DFT results

Within a learned potential, on slabs that it relaxed and DFT didn't, K2MgSnSe4 (potassium magnesium tin selenide) (space group I-42m) is found to have a weighted surface energy ⟨γ⟩ from the Wulff construction (slabs optimised with an ML potential, not with DFT) of 0.39 J/m^2, a fractional contribution of the dominant facet family to the Wulff surface area, using MLFF-relaxed rather than DFT-relaxed slabs of 46 %, an equilibrium crystal shape (ECS) flatness (slabs relaxed by ML potential, not DFT) of 1, an equilibrium crystal shape (ECS) elongation from MLFF-relaxed slabs without DFT relaxation of 2.09 and an equilibrium morphology sphericity (slabs optimised by ML potential, not by DFT) of 0.87.
SrBi2O4 (space group Pnma) was studied in a learned potential, on slabs that it relaxed and DFT didn't, where its weighted surface energy ⟨γ⟩ from the Wulff construction (slabs optimised with an ML potential, not with DFT) equals 0.58 J/m^2, its fractional contribution of the dominant facet family to the Wulff surface area, using MLFF-relaxed rather than DFT-relaxed slabs equals 32 %, its equilibrium crystal shape (ECS) flatness (slabs relaxed by ML potential, not DFT) equals 1.02, its equilibrium crystal shape (ECS) elongation from MLFF-relaxed slabs without DFT relaxation equals 1.07 and its equilibrium morphology sphericity (slabs optimised by ML potential, not by DFT) equals 0.92.